First-principles data

HSE06 gives the V$_{O}$–S$_{O}$ complex in alpha-quartz silica (charge -1, spin 1/2, about C1 symmetry, nucleus: Si with 4 O at 1.58 to 1.62 Å, 5.18 Å from the atom with the most spin) (remark: a lower, rearranged state exists) a site spin magnetisation (Voronoi-cell integration) of 0.007 electrons, a N$_s$↑ − N$_s$↓ in the atom's PAW sphere of 0.002 electrons, a local p-channel spin population (PAW-sphere projection) of 0.003 electrons and an atomic d spin population ρ$_d$ (PAW sphere) of 0.001 electrons. detailed balance with unit sticking on RPBE//rev-vdW-DF2 predicts that CH3CHCHC(CH3)O adsorbed on Al/Cu-terminated η2-CuAl(001) (axes b < c < a) (remark: the same calculation in rev-vdW-DF2 missed its lab check on binding energies) has a log10(k$_d$/s⁻¹) for desorption at 200 °C of 2.6, a log10(k$_d$/s⁻¹) for desorption at 300 °C of 5.5 and a log10(k$_d$/s⁻¹) for desorption at 400 °C of 7.4. r2SCAN+rVV10 gives the etch step (*Si)3SiBr + Cl(g) → Si-Cl-Si, with the radical bridging the two atoms whose bond has parted (Cl• breaking the Si-Si back bond) on Si(111), with one Br on each top Si atom (1.15 nm² cell) (remark: this method missed its lab check on barriers; a higher saddle may lie on the way; a lower path may exist; any barrier to the etchant's arrival is left out; semilocal DFT tends to lower or remove radicals' barriers; the saddle covers only a later part of the step; without the halogen atom's spin-orbit coupling) a relative energy of the transition state, with the separated reactants as zero of 0.62 eV. r2SCAN gives the twin boundary on (40$\bar{4}$3) in WC-type TaN (remark: a lower structure may exist) a radius of the largest empty sphere, measured to the nearest atom center of 2.15 Å. HSE06 on r2SCAN geometries predicts that Mg on Si's site at the Si core of the 90° Shockley partial in SiC (F-43m) (Burgers vector 1/6⟨112⟩, line along ⟨110⟩, glide plane (111), core structure: glide set, with the double-period reconstruction, one defect per 12.3 Å of line) (remark: the same calculation in r2SCAN missed its lab check in Si) has an E$_b$ to the dislocation (E$_b$ > 0 attractive), E$_F$ − E$_{VBM}$ = 0.64 eV of 3.73 eV and an E$_b$ to the dislocation (E$_b$ > 0 attractive), E$_F$ − E$_{VBM}$ = 2.23 eV of 1.30 eV. r2SCAN+rVV10 predicts that an anatase cell of 8 TiO$_2$ units in which indium replaces 2 of the titanium atoms and 1 oxygen atom is missing (lowest-energy configuration found, zero stress, space group P1, axes of the ideal anatase cell with a ≤ b) (remark: this method missed its lab check; the anatase cell is probably only metastable; the anatase cell may be better seen as another phase, as it has trigonal-prismatic sites; the anatase cell is partly reconstructed) has a frequency of the a-polarised soft phonon of 94 cm⁻¹. harmonic transition-state theory on optB88-vdW//rev-vdW-DF2 gives CH$_3$CH$_2$CH$_2$CH* → CH$_3$CH$_2$CH$_2$C* + H* on the Mo/Si-terminated (110) surface of tetragonal MoSi$_2$ (remark: the same calculation in rev-vdW-DF2 missed its lab check on barriers) a log10(k$_f$/s⁻¹) at 200 °C of 11.5, a log10(k$_f$/s⁻¹) at 300 °C of 11.8, a log10(k$_f$/s⁻¹) at 400 °C of 12.1 and a log10 of the backward rate constant in site⁻¹ s⁻¹ at 300 °C and unit coverages of 6.7. HISS + one-dimensional multiphonon theory with HSE06 coupling gives Sn on La's site in hexagonal La2O3 (P-3m1) (net spin 0 μB at charge +1 and 1 μB at charge 0, in a metastable form at charge +1) (remark: one charge is never the lowest (negative U); the host also self-traps holes; such values missed their lab check badly, and real capture can be far faster) a hole-capture cross section of the 0 charge state at 300 K, direct multiphonon process of 2.3e-24 cm². HISS predicts that an O vacancy with added H near the interface of Al2O3 on As-terminated In0.5Ga0.5As(001) (1.8 Å into the amorphous Al2O3 from interface 1, the upper As-terminated (001) face of In0.5Ga0.5As against Al2O3) (remark: one site in one model; not checked against measurements) has an E$_{bind}$ of H (isolated-atom reference, positive = stable against loss of the atom), same charge 0 with and without the atom of 2.41 eV, an E$_{bind}$ of H (isolated-atom reference, positive = stable against loss of the atom), same charge -1 with and without the atom of 3.33 eV, an energy gain upon attaching an isolated hydrogen atom with the electron chemical potential at the VBM of In$_{0.5}$Ga$_{0.5}$As of 3.26 eV, an energy cost of removing the bound H as a free atom with E$_F$ at mid-gap of In$_{0.5}$Ga$_{0.5}$As of 2.84 eV and a hydrogen binding energy referenced to the isolated atom in the n-type limit (Fermi energy at the CBM of In$_{0.5}$Ga$_{0.5}$As, positive if favorable) of 2.71 eV. r2SCAN+rVV10 predicts that the band of the torsion of NH2 bonded to Ga (mixed with the Ga-N stretch of NH2 bonded to Ga; the 2nd highest in wavenumber of 4 such; one mode per cell) on GaN(0001) with 0.75 ML NH$_2$ and 0.25 ML NH$_3$ on the top-layer Ga atoms (1.0 nm² per periodic cell) (remark: the slab has an unscreened polarization field) has a weight of the assigned motion in the band of 58 %. LAK with a full core hole on r2SCAN geometries gives an O atom (neighbours Ga at 1.82 Å (which has 5 O), Ga at 1.89 Å (4 O), In at 2.09 Å (5 O)) in low-density non-crystalline InGaZnO$_4$ (mass density 5.24 g/cm³) (defect-free quenched model 7 in its rearranged, lower-energy state, convolved with a 1 eV broadening function, energy axis calibrated on the observed ZnO peak) (remark: such values missed their lab check; a learned potential made the glass) an E$_{onset}$ (O K-edge, σ = 0.25 Mb) of 532.51 eV, a centroid energy of the O K-edge absorption spectrum between 528 and 548 eV of 538.89 eV, a X-ray absorption peak energy E$_p$ (O K edge, 1st of 2 peaks) of 535.4 eV and a photon energy of O K-edge absorption peak 2 of 2 of 537.9 eV. HSE06 ΔSCF on r2SCAN+rVV10 geometries gives a surface O atom (bonded to 2 H and Hf; donating 2 H bonds to O; 1.5 Å below the adsorbate-free surface's top heavy atom) beside adsorbed atomic S on amorphous HfO$_2$ with a surface OH density of 6.7 nm⁻² (adsorption density 0.84 nm⁻²) (remark: its lab check passed, but had no case like this; one small patch, and a learned potential made the glass; a bond of the surface opens) an O 1s binding energy (referenced to the vacuum level of the adsorbate-free surface, calibrated to one measured line) of 538.07 eV and an O 1s core-level shift with respect to the substrate line of 3.72 eV.